monoclinic zirconium(IV) oxide, complex formed by fluorine at an interstitial site and a fluorine atom occupying an oxygen lattice site (F_{i}–F_{O}), charge -1, spin 1/2, on the O site with 3 Zr at a mean 2.09 Å, about C1 symmetry, nucleus: O with 4 Zr at 2.13 to 2.30 Å, 2.3 Å from the atom with the most spin by PBEsol on HSE06 geometries -> isotropic part of the ¹⁷O hyperfine tensor -0.91 MHz, A_dip(¹⁷O) (A∥ = A_iso + 2A_dip) -3.10 MHz, ¹⁷O quadrupole coupling constant -0.85 MHz, integrated spin magnetization in the atom's Voronoi volume 0.033 electrons
monoclinic HfO2 [P21/c], Sc on Hf's site next to Ti on Hf's site, charge 0, spin 1/2, about C1 symmetry, nucleus: O with 2 Hf at 2.15 to 2.23 Å and 1 Sc at 2.19 Å, with the most spin by HSE06 (remark: a lower, rearranged state exists) -> isotropic part of the ¹⁷O hyperfine tensor -44.9 MHz, A_dip(¹⁷O) (A∥ = A_iso + 2A_dip) -120 MHz, ¹⁷O quadrupole coupling constant -14.1 MHz, asymmetry parameter of the electric-field-gradient (EFG) tensor 0.10, integrated spin magnetization in the atom's Voronoi volume 0.807 electrons, Ns↑ − Ns↓ in the atom's PAW sphere 0.011 electrons
α-aluminum(III) oxide [R-3c, No. 167], sulfur atom occupying an oxygen lattice site (S_{O}), charge +1, spin 1/2, about C2 symmetry, nucleus: O with 4 Al at 1.87 to 2.00 Å, 2.67 Å from the atom with the most spin, mean of 2 alike by r2SCAN on HSE06 geometries (remark: this charge is never the stable one; in a test radical the isotropic part was over 25% off the all-electron value) -> isotropic part of the ¹⁷O hyperfine tensor -9.42 MHz, A_dip(¹⁷O) (A∥ = A_iso + 2A_dip) -7.95 MHz
HfSiO4 [I41/amd], Sc on Hf's site, charge 0, spin 1/2, about C1 symmetry, nucleus: O with 1 Si at 1.63 Å, 1 Sc at 2.17 Å and 1 Hf at 2.20 Å, 2.62 Å from the atom with the most spin by PBEsol on HSE06 geometries (remark: a lower, rearranged state exists) -> isotropic part of the ¹⁷O hyperfine tensor -3.25 MHz, A_dip(¹⁷O) (A∥ = A_iso + 2A_dip) -2.78 MHz, integrated spin magnetization in the atom's Voronoi volume 0.016 electrons